Calculated properties

rev-vdW-DF2 run on α-cristobalite SiO2(101) surface with 4.9 single silanol groups per nm², band of the C-H stretch of CH bonded to two C and Zr (5 modes per cell) at the reacting site after the step O-SiMe3* + ZrCp(NMe2)3 → O-Zr(C5H5)(NMe2)2* + SiMe3(NMe2) (earlier: SiMe3(NMe2) binds at O-H and loses NMe2 as HNMe2), A_cell = 1.6 nm² (remark: the product may have lower forms) finished: mean bond distance of the stretching bonds = 1.090 Å